DD-RSH-CAM gives interstitial Ag in MgZnSe2 (space group P-4m2) (an ordered alloy) a nearest-neighbor Ag-Se distance (charge state +1) of 2.63 Å and a nearest-neighbor Ag-Se distance (charge state -1) of 2.50 Å.